First-principles data

DFT-r2SCAN predicts that an interstitial carbon atom (C_i) in Ti4Ni2P3 (space group #38) has an interstitial carbon binding energy of -1.19 eV, a ΔV_rel(C_i) of 6.9 Å3 and a total magnetic moment of the cell with one extra C atom relative to the pristine cell of 0.00 μB.

r2SCAN+U predicts that an interstitial carbon atom (C_i) in Ba2Fe6O11 (space group #58) (remark: with one O atom pushed out of its site) has an interstitial carbon binding energy of -3.10 eV and a ΔV_rel(C_i) of 10.8 Å3.

DFT-r2SCAN predicts that a carbon self-interstitial (C_i) in TaV3C (space group #62) has an interstitial carbon binding energy of 0.84 eV, a ΔV_rel(C_i) of 6.2 Å3 and a total magnetic moment of the cell with one extra C atom relative to the pristine cell of 0.00 μB.